Computed values

β-phase Si₃N₄ (0001) surface with areal densities of 6.0 NH₂/nm² and 6.0 NH/nm², band of the N-H stretch of hydrogen-bonded NH2 bonded to Si (the lower in wavenumber of 2 such; one mode per cell) at the reacting site before the step N-H* + N-Hf(NH2)3* → (N)2Hf(NH2)2* + NH3 (earlier: HfCl4 binds at N-H and loses Cl as HCl, then NH3 replaces the grafted group's Cl with NH2, releasing HCl (three times)), 1.5 nm² cell by r2SCAN+rVV10 (remark: not checked against measurements) → infrared intensity (per cell, field normal to the surface) 100 km/mol
adsorbed CH₃CH₂CH₃ on Rh(100) by r2SCAN+rVV10//rev-vdW-DF2 (remark: the same calculation in rev-vdW-DF2 missed its lab check) → adsorption energy (negative if bound) -0.59 eV, formation energy (against CH4(g) and H2(g)) 0.92 eV
ZnTe (F-43m) with P on 6.25% of the Te sites (1.1×10²¹ cm⁻³), periodic array of neutral dopants, at the undoped r2SCAN+rVV10 lattice, no spin-orbit coupling by HSE06 on r2SCAN geometries (remark: not checked against measurements) → number of free holes per dopant 1, theoretical band gap of the undoped host 2.283 eV
α-cristobalite SiO2(101) with 4.9 single silanols per nm², C atom (in C5O5W; bonded to O and W; C-O 1.14 Å, C-W 2.05 Å; one of 4 alike) of the adsorbed product of the step W(CO)6 → W(CO)5* + CO, coverage 0.61 per nm² by r2SCAN on r2SCAN+rVV10 geometries (remark: the product may have lower forms) → Bader charge of C (ground state) 0.86 e, Bader charge of C (with the core hole, counting its charge) 0.32 e, adsorbate's gain of Bader electrons with the core hole (which overstates the charge transfer) 0.07, range of the initial-state C 1s shifts over the like atoms (highest less lowest) 0.11 eV
Al (Fm-3m), randomly distributed substitutional Mo on Al sites, 2.9 per 100 lattice sites by GGA-PBEsol → typical distance from Mo to the nearest Mo 4.35 Å, typical distance from Mo to the nearest Al 2.73 Å, typical distance from Al to the nearest Al 2.80 Å
rock-salt MgO, N-N pair (N_O–N_O), charge +1, spin 1/2, about D2h symmetry by r2SCAN on HSE06 geometries (remark: this charge is never the stable one) → net spin on all the Mg atoms 0.10 electrons, net spin on all the N atoms 0.84 electrons, net spin on all the O atoms 0.05 electrons
Ge:S (Fd-3m, [S] = 6.8×10²⁰ cm⁻³, 1.56% of Ge sites), periodic array of neutral dopants, at the undoped r2SCAN lattice, no spin-orbit coupling, conduction band edge taken at L by TASK on r2SCAN geometries (remark: not checked against measurements; its carriers are neither clearly free nor bound) → dopant scattering potential for electrons (rms matrix element times cell volume, between states 0.96 Å⁻¹ apart and 0.02 eV from the band edge) 220 eV Å³
MoO₂Cl₂(ads) on Al-precovered Mo(110) with an Al areal density of 14.3 × 10^14 cm⁻², 1.12 nm² cell by RPBE//rev-vdW-DF2 (remark: the same calculation in rev-vdW-DF2 missed its lab check on clean surfaces; it may split as it lands) → adsorption energy (negative if bound) -1.99 eV, change in adsorption energy from the clean surface (positive if weaker) 0.89 eV